Computed values

| crystal | symmetry | theory | result | experiment |
|---|---|---|---|---|
| NpCu2Na2Se4 | C2/m, monoclinic | r2SCAN meta-GGA | electron mass (at 2° from a) 2.9 m_e; electron mass (along b) 3.7 m_e; electron mass (at 2° from the normal to the ab plane) 14 m_e | - |
| S2BrCl | P1, triclinic | r2SCAN+rVV10 | electron mass (at 15° from a) 0.92 m_e; electron mass (at 15° from the normal to the ab plane) 2.5 m_e | - |
| Fe2Na3S4 | Pnma, orthorhombic | r2SCAN meta-GGA | electron mass (along a) 7.1 m_e; electron mass (along c) 7.5 m_e; electron mass (along b) 27 m_e | - |
| CdO | P63/mmc | r2SCAN meta-GGA | electron mass (in the ab plane) 0.10 m_e; electron mass (along c) 0.18 m_e | CdO (Fm-3m): electron mass 0.3 m_e |
| ScAlB2O6 | R-3, rhombohedral | r2SCAN meta-GGA | electron mass (in the ab plane) 2.9 m_e; electron mass (along c) 11 m_e | - |
| PtPd3K2Se6 | R-3m, rhombohedral | r2SCAN+rVV10 | electron mass (in the ab plane) 0.53 m_e; electron mass (along c) 0.89 m_e | - |
| AgFrF6 | R-3m, rhombohedral | r2SCAN meta-GGA | electron mass (in the ab plane) 2.7 m_e; electron mass (along c) 10 m_e | - |
| CaGe3Se4 | Pm, monoclinic | r2SCAN+rVV10 | electron mass (at 6° from a) 0.35 m_e; electron mass (along b) 0.41 m_e; electron mass (at 6° from the normal to the ab plane) 0.65 m_e | - |
| Al2Se4O11 | Pc, monoclinic | r2SCAN meta-GGA | electron mass (along b) 3.3 m_e; electron mass (at 16° from [10−1]) 24 m_e; electron mass (along [101]) 31 m_e | - |
| ReGd3O7 | Cmcm, orthorhombic | r2SCAN meta-GGA | electron mass (along b) 1.8 m_e; electron mass (along a) 18 m_e | - |
| CH4NaO7P2Sm | P21/c, monoclinic | r2SCAN+rVV10 | electron mass (at 20° from a) 0.61 m_e; electron mass (along b) 0.65 m_e; electron mass (at 20° from the normal to the ab plane) 0.66 m_e | - |
| C9H16N3O5P | P-1 | r2SCAN+rVV10 | electron mass (along a) 8.7 m_e; electron mass (at 2° from the normal to the ab plane) 34 m_e | - |
| FeBr2Cl | Imm2, orthorhombic | r2SCAN+U+rVV10 | electron mass (along a) 9.5 m_e; electron mass (along c) 12 m_e | - |
| ZrFr2Te3O12 | R-3m, rhombohedral | r2SCAN meta-GGA | electron mass (in the ab plane) 0.50 m_e; electron mass (along c) 0.46 m_e | - |
| Ba2LuB2O6Cl | P21/m, monoclinic | r2SCAN meta-GGA | electron mass (at 3° from c) 0.78 m_e; electron mass (at 3° from the normal to the bc plane) 1.1 m_e; electron mass (along b) 1.4 m_e | - |
| HgBrCl | P21/m, monoclinic | r2SCAN+rVV10 | electron mass (at 4° from [101]) 0.23 m_e; electron mass (at 9° from [10−1]) 0.62 m_e; electron mass (along b) 0.63 m_e | - |